Calculated properties

Task: estimate the hybrid DFT (HSE06) result for an H interstitial near the Al2O3/Al0.25Ga0.75N(0001) interface (0.9 Å inside Al0.25Ga0.75N from interface 2, where its N face (000-1) meets Al2O3, charge +1 geometry bonded to 1 N, charge -1 geometry bonded to 2 Al) (remark: one site in one model; one charge is only metastable; the H stays a proton, with its electrons on the stack's own atoms; this method missed its lab check; includes rebonding).
Answer: defect level above the Al0.25Ga0.75N VBM for a change of charge from 0 to +1 with atoms frozen in the initial-state geometry 2.64 eV, energy gained by relaxing the defect in charge state +1 from the geometry of charge state 0 2.09 eV and mass-weighted structural difference between the equilibrium geometries in charge states +1 and 0 6.1 amu^½ Å

Q: What does hybrid DFT (HSE06) give for a Ga vacancy near the interface of SiO2 on the polar faces of Al0.25Ga0.75N (1.2 Å into the Al0.25Ga0.75N from interface 2, the N face, (000-1), of Al0.25Ga0.75N against SiO2, at a site bonded to 4 N) (remark: one site in one model; includes a wider rearrangement of the stack; not converged with the cell's size; this method missed its lab check)?
A: The defect level above the Al0.25Ga0.75N VBM for a change of charge from +2 to +1 with atoms frozen in the initial-state geometry is 3.20 eV, the energy gained by relaxing the defect in charge state +1 from the geometry of charge state +2 is 1.34 eV, the defect level above the Al0.25Ga0.75N VBM for a change of charge from +1 to +2 with atoms frozen in the initial-state geometry is 0.53 eV, the energy gained by relaxing the defect in charge state +2 from the geometry of charge state +1 is 1.34 eV and the mass-weighted structural difference between the equilibrium geometries in charge states +2 and +1 is 4.5 amu^½ Å.

Task: estimate the hybrid DFT (HSE06) result for an N vacancy near the interface of a Si3N4 layer on the polar faces of Al0.25Ga0.75N (3.9 Å into the Al0.25Ga0.75N from interface 1, the metal face, (0001), of Al0.25Ga0.75N against Si3N4, site bonded to 4 Ga) (remark: one site in one model; this method missed its lab check).
Answer: defect level above the Al0.25Ga0.75N VBM for a change of charge from 0 to -1 with atoms frozen in the initial-state geometry 4.05 eV, energy gained by relaxing the defect in charge state -1 from the geometry of charge state 0 0.77 eV, defect level above the Al0.25Ga0.75N VBM for a change of charge from -1 to 0 with atoms frozen in the initial-state geometry 2.48 eV, energy gained by relaxing the defect in charge state 0 from the geometry of charge state -1 0.80 eV and mass-weighted structural difference between the equilibrium geometries in charge states 0 and -1 3.5 amu^½ Å